Calculated properties

Crystal & Symmetry & Case & Method & Result \\
\hline
AgInTe$_2$ & I$\bar{4}$2d, #122 & -1.6% biaxial strain in the (100) plane & DFT-r2SCAN & E$_{strained}$ − E$_{unstrained}$ 2.275 meV/atom; mean in-plane stress σ$_∥$ (positive = tensile) -0.676 GPa \\
ScInAl$_2$N$_4$ & R$\bar{3}$m, #166 & -3.6% biaxial strain in the (0001) plane & DFT (LDA) & E$_{strained}$ − E$_{unstrained}$ 49.35 meV/atom; mean in-plane stress σ$_∥$ (positive = tensile) -23.46 GPa \\
wurtzite CdSe & P6$_3$mc, #186 & -0.75% uniaxial strain along [11-20] & DFT-r2SCAN & E$_{strained}$ − E$_{unstrained}$ 0.214 meV/atom; stress along the uniaxial loading direction (positive for tension) -0.318 GPa \\
Ga$_6$P$_2$AsSb$_3$ & P3m1, #156 & +3.6% uniaxial strain along [0001], other dimensions held & GAM & E$_{strained}$ − E$_{unstrained}$ 10.85 meV/atom; stress along the uniaxial loading direction (positive for tension) 3.642 GPa \\
rutile SnO2 & P42/mnm & +2% biaxial strain in the (100) plane, other dimensions held & TM & E$_{strained}$ − E$_{unstrained}$ 12.36 meV/atom; mean in-plane stress σ$_∥$ (positive = tensile) 8.460 GPa \\
Ti$_2$PdNi$_3$Al$_2$ & P$\bar{4}$m2, #115 & +3% shear strain between [001] and [100] & PET-OMat-S (machine-learned potential) & E$_{strained}$ − E$_{unstrained}$ 2.978 meV/atom; shearing stress (τ) 2.361 GPa \\
rhombohedral Al$_4$C$_3$ & R$\bar{3}$m, #166 & -1.5% uniaxial strain along [1-100], other dimensions held & DFT-r2SCAN & E$_{strained}$ − E$_{unstrained}$ 2.907 meV/atom; stress along the uniaxial loading direction (positive for tension) -5.493 GPa \\
Eu2FeH6 & Fm-3m & +0.5% biaxial strain in the (001) plane & MACE-MPA-0 (machine-learned potential) & E$_{strained}$ − E$_{unstrained}$ 0.228 meV/atom; mean in-plane stress σ$_∥$ (positive = tensile) 0.688 GPa \\
Bi$_2$O$_2$Se & I4/mmm, #139 & +1% uniaxial strain along [100] & DFT-r2SCAN & E$_{strained}$ − E$_{unstrained}$ 0.759 meV/atom; stress along the uniaxial loading direction (positive for tension) 1.289 GPa \\
Cd$_2$Hg$_2$ZnS$_5$ & I$\bar{4}$m2, #119 & -1% biaxial strain in the (001) plane & PET-OMat-S (machine-learned potential) & E$_{strained}$ − E$_{unstrained}$ 0.789 meV/atom; mean in-plane stress σ$_∥$ (positive = tensile) -0.509 GPa \\
cubic antiperovskite Ca3AuN & - & +1.2% [001] uniaxial strain & PET-MAD-S 1.6 (machine-learned potential) & E$_{strained}$ − E$_{unstrained}$ 0.971 meV/atom; stress along the uniaxial loading direction (positive for tension) 1.158 GPa \\
Ag$_3$TiF$_7$ & R3m, #160 & +2% uniaxial strain along [11-20] & r2SCAN+rVV10 & E$_{strained}$ − E$_{unstrained}$ 0.778 meV/atom; stress along the uniaxial loading direction (positive for tension) 0.938 GPa \\
CaAgRhH$_6$ & F$\bar{4}$3m, #216 & +1.5% uniaxial strain along [001], other dimensions held & DFT (LDA) & E$_{strained}$ − E$_{unstrained}$ 0.683 meV/atom; stress along the uniaxial loading direction (positive for tension) 1.640 GPa \\
RuIn3 & P42/mnm & +2.4% uniaxial strain along [110] & vdW-DF & E$_{strained}$ − E$_{unstrained}$ 4.380 meV/atom; stress along the uniaxial loading direction (positive for tension) 2.334 GPa \\
HfO2 & P42/nmc & -2.4% biaxial strain in the (100) plane & SCAN+rVV10 & E$_{strained}$ − E$_{unstrained}$ 13.07 meV/atom; mean in-plane stress σ$_∥$ (positive = tensile) -8.702 GPa \\
hexagonal LiIO$_3$ & - & +0.8% biaxial strain in the (0001) plane & DFT-r2SCAN & E$_{strained}$ − E$_{unstrained}$ 0.640 meV/atom; mean in-plane stress σ$_∥$ (positive = tensile) 0.959 GPa \\
rhombohedral LaAlO$_3$ & R$\bar{3}$c, #167 & +2.25% shear strain between [1-100] and [11-20] & DFT-r2SCAN & E$_{strained}$ − E$_{unstrained}$ 1.859 meV/atom; shearing stress (τ) 2.714 GPa \\
YMoN3 & Ama2 & +0.75% biaxial strain in the (010) plane & DFT-r2SCAN & E$_{strained}$ − E$_{unstrained}$ 1.280 meV/atom; mean in-plane stress σ$_∥$ (positive = tensile) 1.861 GPa \\
Al$_2$NP & Pmn2$_1$, #31 & +3% biaxial strain in the (001) plane & PET-OMAD-S (machine-learned potential) & E$_{strained}$ − E$_{unstrained}$ 21.16 meV/atom; mean in-plane stress σ$_∥$ (positive = tensile) 7.561 GPa \\
Pb$_4$SnS$_3$Se$_2$ & Imm2, #44 & -2% biaxial strain in the (100) plane & DFT-PBEsol & E$_{strained}$ − E$_{unstrained}$ 7.338 meV/atom; mean in-plane stress σ$_∥$ (positive = tensile) -2.290 GPa \\
Ca$_3$Cu$_2$Zn$_2$P$_4$ & P$\bar{3}$m1, #164 & -4.5% uniaxial strain along [0001] & DFT-r2SCAN & E$_{strained}$ − E$_{unstrained}$ 13.16 meV/atom; stress along the uniaxial loading direction (positive for tension) -5.034 GPa \\
GaAl$_5$N$_6$ & P3m1, #156 & -3% uniaxial strain along [0001] & DFT-PBEsol & E$_{strained}$ − E$_{unstrained}$ 12.42 meV/atom; stress along the uniaxial loading direction (positive for tension) -12.29 GPa \\
Sc$_3$In$_2$Al$_2$N$_7$ & R$\bar{3}$m, #166 & +2% biaxial strain in the (0001) plane & DFT-PBEsol & E$_{strained}$ − E$_{unstrained}$ 12.68 meV/atom; mean in-plane stress σ$_∥$ (positive = tensile) 9.146 GPa \\
monoclinic MgWO$_4$ & - & +1.6% biaxial strain in the (001) plane & DFT-PBEsol & E$_{strained}$ − E$_{unstrained}$ 4.169 meV/atom; mean in-plane stress σ$_∥$ (positive = tensile) 3.691 GPa \\
Sr$_6$Bi$_3$IBr$_2$ & C2/m, #12 & +3% biaxial strain in the (001) plane & optB88-vdW & E$_{strained}$ − E$_{unstrained}$ 9.564 meV/atom; mean in-plane stress σ$_∥$ (positive = tensile) 1.240 GPa \\
Si$_7$C & Amm2, #38 & -2% biaxial strain in the (010) plane & Tersoff (force field) & E$_{strained}$ − E$_{unstrained}$ 8.749 meV/atom; mean in-plane stress σ$_∥$ (positive = tensile) -4.138 GPa \\
SrCaS$_2$ & R$\bar{3}$m, #166 & +1% biaxial strain in the (10-10) plane & PET-MAD-S 1.6 (machine-learned potential) & E$_{strained}$ − E$_{unstrained}$ 1.814 meV/atom; mean in-plane stress σ$_∥$ (positive = tensile) 1.110 GPa \\
Ag$_2$CdSiSeTe$_3$ & Cm, #8 & -2.4% biaxial strain in the (100) plane & DFT-PBEsol & E$_{strained}$ − E$_{unstrained}$ 7.609 meV/atom; mean in-plane stress σ$_∥$ (positive = tensile) -1.702 GPa \\
TaPtAl & F$\bar{4}$3m, #216 & -3.6% uniaxial strain along [110], other dimensions held & SevenNet-0 (machine-learned potential) & E$_{strained}$ − E$_{unstrained}$ 15.08 meV/atom; stress along the uniaxial loading direction (positive for tension) -7.123 GPa \\
ZnAlBO$_4$ & I$\bar{4}$, #82 & +0.8% biaxial strain in the (001) plane & DFT (LDA) & E$_{strained}$ − E$_{unstrained}$ 0.726 meV/atom; mean in-plane stress σ$_∥$ (positive = tensile) 1.478 GPa \\
LiO & P4$_2$/mnm, #136 & +0.8% uniaxial strain along [100] & DFT-PBEsol & E$_{strained}$ − E$_{unstrained}$ -0.003 meV/atom; stress along the uniaxial loading direction (positive for tension) -0.019 GPa \\
Zn3Ga2Se6 & R3 & +2% uniaxial strain along [0001] & PET-OMAD-S (machine-learned potential) & E$_{strained}$ − E$_{unstrained}$ 2.686 meV/atom; stress along the uniaxial loading direction (positive for tension) 1.813 GPa \\